First-principles data

MoO2Br2* → MoOBr2* + O* on Mo(110) with 6.2 × 10¹⁴ O atoms/cm² present beforehand, 1.12 nm² cell
functional: harmonic transition-state theory on optB88-vdW//rev-vdW-DF2
remark: the same calculation in rev-vdW-DF2 missed its lab check on clean surfaces' barriers; the layer rearranges into a higher form than its reference, and a lower one may exist; it may split as it lands; may be too fast, as any rise to the separated fragments isn't counted
log10 kf(200 °C) in s⁻¹: 7.3
log10 kf(300 °C) in s⁻¹: 8.2
log10 kf(400 °C) in s⁻¹: 8.9

β-N4Si3 (space group P63/m, no. 176), Cr_i, in the lowest form on its migration path
functional: HSE
remark: not checked against measurements
relaxation volume ΔV_rel of the +2 charge state, Fermi energy at the valence band edge: 2.4 Å3
relaxation volume ΔV_rel of the +2 charge state, Fermi energy at the conduction band edge: 6.8 Å3

m-ZrO2(-111) hydroxylated with 4.5 bridging OH nm⁻², tetrakis(dimethylamido)hafnium adsorbed on a full inhibitor layer of (dimethylamino)trimethylsilane (bound by SiMe3(NMe2) + H* → SiC3H9* + C2H7N; 3.0 per nm²), 1.33 nm² cell, gas at 10 Pa
functional: transition-state theory on rev-vdW-DF2//r2SCAN+rVV10
remark: not checked against measurements; with estimated vibrations
log₁₀ of the equilibrium fractional surface coverage of the undissociated molecule at 250 °C, reactions excluded: -10.1

methylated a-SiO2 slab modeling SiOCH, bearing 2.8 Si-CH3 groups and 1.4 OH groups per nm², MoO2Cl2 adsorbed on a full inhibitor layer of trimethoxy(propyl)silane (bound by Si(nPr)(OMe)3 + H* → SiC5H13O2* + CH4O; 0.7 per nm²), 1.45 nm² cell, gas at 10 Pa
functional: transition-state theory on optB88-vdW//r2SCAN+rVV10
remark: not checked against measurements; one patch of a glass that a learned potential made; the slab may have a lower form; with estimated vibrations
log₁₀ of the equilibrium fractional surface coverage of the undissociated molecule at 400 °C, reactions excluded: -10.0

ordered Hf0.5Zr0.5O2 (space group P-1, no. 2), W_Zr, an ordered alloy
functional: r2SCAN with HSE06 band edges
remark: spin-orbit coupling matters here, and is left out; less sure for a partly filled d or f shell; the host's gap may be too narrow
(+2/+1) double donor level above the valence band: 2.85 eV
(+2/+1) double donor level below the conduction band: 2.53 eV
(+1/0) donor level above the valence band: 3.40 eV
(+1/0) donor level below the conduction band: 1.98 eV
(0/-1) acceptor level above the valence band: 5.00 eV
(0/-1) acceptor level below the conduction band: 0.38 eV

substitutional fluorine impurity (F_O) in amorphous InGaZnO4 prepared by melt quenching at 3 K/ps, charge -1, as a fluoride ion, with two electrons trapped near it, with F bonded to Zn at 2.07 Å, Ga at 2.20 Å, In at 2.44 Å
functional: r²SCAN
remark: a learned potential made the glass; the ion has left its site, so it's more like an interstitial near a neutral vacancy
highest harmonic wavenumber of the defect with the host atoms frozen: 309 cm^-1
net Bader charge of that fluorine atom: -0.83 e

the reaction cyclo[CH(SiH2)CHCHCHCH]* → cyclo[CH(SiH)CHCHCHCH]* + H* on Si-terminated MnP-type RhSi(011) (axes b < a < c)
functional: optB88-vdW//rev-vdW-DF2
remark: the same calculation in rev-vdW-DF2 missed its lab check
activation energy (Ea) relative to the adsorbed reactant state: 0.54 eV

a-InGaZnO (In:Ga:Zn = 1:2:1), H atom (of a hydroxyl; nearest O at 0.964 and 2.61 Å; its O has Zn at 1.92 Å (which has 4 O), Zn at 1.99 Å (5 O)) at interstitial H (charge +1; as a hydroxyl; nearest metals Zn at 2.4 Å, Zn at 2.5 Å, Zn at 2.7 Å, Ga at 3.1 Å and Ga at 3.1 Å)
functional: LAK on r2SCAN geometries
remark: such values missed their lab check, which had only other elements; a learned potential made the glass
²H QCC (C_Q): 0.311 MHz
asymmetry ηQ of the quadrupole coupling tensor: 0.08

bare TiN(100), C atom (bonded to 2 H, O and C) of intact adsorbed BuOH, coverage 0.86 per nm²
functional: r2SCAN ΔSCF on r2SCAN+rVV10 geometries
remark: not checked against measurements; the hole is probably overscreened in this small cell
core-level C 1s binding-energy shift (relative to C bonded to 2 H, O and C in gaseous BuOH, after adding the adsorbate-free surface's work function): -1.39 eV
final-state (screening) part of the C 1s shift (relative to C bonded to 2 H, O and C in gaseous BuOH, after adding the adsorbate-free surface's work function): -2.20 eV

Al–ligand bond scission on Al-terminated Al3Ti(110) (Al(N(CH3)2)F2* → AlF2* + N(CH3)2*)
functional: harmonic transition-state theory on optB88-vdW//rev-vdW-DF2
remark: the same calculation in rev-vdW-DF2 missed its lab check on barriers
log10 kf(200 °C) in s⁻¹: 3.1
log10 kf(300 °C) in s⁻¹: 4.9
log10 kf(400 °C) in s⁻¹: 6.2
log10 of the reverse rate coefficient in s⁻¹ per surface site at 300 °C, for unit coverages of the reacting species: 8.1
log10 of the reaction probability per incident gas molecule at 300 °C: 0.0

amorphous In-Zn oxide (In:Zn = 1:1), O atom (bonded to 2 In and 1 Zn at 1.98 to 2.09 Å), defect-free, quenched sample 2
functional: LAK on r2SCAN geometries
remark: such values missed their lab check; a learned potential made the glass
¹⁷O quadrupole coupling constant (C_Q): 4.80 MHz

S-substituted monoclinic HfO2(-111) (0.8 O/nm² replaced, initially bare surface), 1.31 nm² cell
functional: r2SCAN+rVV10
remark: from a provisional projection
mean S-Hf ICOHP for added sulfur bonded to 3 Hf: -3.72 eV
mean S-Hf bond order (ICOBI) for added S bonded to 3 Hf: 0.64

hydroxylated (0001) surface of α-Al2O3 with a bridging OH density of 15.3 nm⁻², C atom (in a molecule with no bond to the surface; bonded to 3 H and C) of intact adsorbed acetic acid, coverage 0.73 per nm²
functional: r2SCAN+rVV10
d(C–H): 1.09 Å
interatomic distance between bonded C atoms: 1.50 Å
z coordinate relative to the highest non-hydrogen atom of the slab without adsorbate: 4.5 Å

reaction Al(acac)(CH3)2* → Al(CH3)2* + acac* on Al-terminated θ-CuAl2(001), acac: acetylacetonate
functional: r2SCAN+rVV10//rev-vdW-DF2
remark: the same calculation in rev-vdW-DF2 missed its lab check
activation energy (Ea) relative to the adsorbed reactant state: 0.80 eV
apparent activation barrier, referenced to the gas-phase reactant: -1.19 eV

diamond-cubic Ge (space group Fd-3m), interstitial C, charge +1, 1 unpaired electron
functional: r²SCAN
remark: rough, as its electronic state depends on the k-points
minimum principal value of the onsite force-constant tensor Φii of the carbon atom: 2.6 eV/Å²
middle eigenvalue of the on-site force-constant matrix of C: 21.5 eV/Å²
on-site spring constant k_max of carbon in the direction of greatest stiffness: 23.5 eV/Å²

the Σ7 (321)[-111] symmetric tilt grain boundary in bcc W, pulled along its normal at 0 K with the lateral lattice held, 60-site bicrystal 5.5 Å across at its narrowest with boundaries 13 Å apart, 520 eV cutoff, strain counted from the clean bicrystal's length, tension positive
functional: RPBE
stress along the loading direction at 0% strain: -0.4 GPa
stress along the loading direction at 3% strain: 10.8 GPa
stress along the loading direction at 6% strain: 19.8 GPa
stress along the loading direction at 9% strain: 26.5 GPa
stress along the loading direction at 10.5% strain: 28.9 GPa